Computed values

- CoNiSi2 (space group P21): PET-OMat-S (machine-learned potential) heat of formation -0.52 eV atom⁻¹